Compound, Space group, Case, Theory, Remark, Result
Y3ScIn4, -, "(110) film, about 10 Å thick, with Ga for the outermost In", DFT (PBEsol), -, average nearest-neighbor distance 3.061 Å; geometric thickness (center to center of the outermost atoms) 7.786 Å; shortest interatomic distance between a substituted site and the remainder of the film 2.928 Å
(11-20) hexagonal Ti4SiC2S surface, "P-6m2, No. 187", 6.2 Å film, HSE06 hybrid DFT, -, work function Φ 3.23 eV
monoclinic Ba4Ga2O, "P21/m, No. 11", "neutral Ga vacancy (VGa) (7-fold site), 28-atom cell, from the pure elements", r²SCAN+SOC, doubtful: it includes the strain energy of another functional's geometry, formation enthalpy 1.40 eV
trigonal HfSn3S6Se2, "P3m1, No. 156", -, r²SCAN+D3(BJ), -, a-axis length 3.690 Å; length of lattice vector c 24.10 Å
rhombohedral Y2TeS, "R3m, No. 160", "I atom occupying a Te lattice site (ITe), 1 in 13", OFR2, "doubtful: the average over energy may be far from the value at the Fermi level itself, and can even change the other way", mean density of states in a window of roughly ±0.4 eV centred on EF 0.393 states/eV per atom
(10-10) hexagonal Sc3RuCo2Sn3 surface, "P-62m, No. 189", 6.4 Å film, r2SCAN meta-GGA, -, work function Φ 3.82 eV
MnFe2F8, I-42m, -, DFT (PBEsol), not the ground state, V/N 11.1 A^3/atom
(100) orthorhombic NbCoP surface, "Pnma, No. 62", 12.1 Å film, HSE06 hybrid DFT, doubtful: it includes the strain energy of another functional's geometry, surface energy per unit area 2.94 J/m²